At the LDA level, In3Ga3P2As4 (space group P3m1) (remark: doubtful: it includes the strain energy of another functional's geometry) shows an enthalpy of formation of -0.2 eV/atom.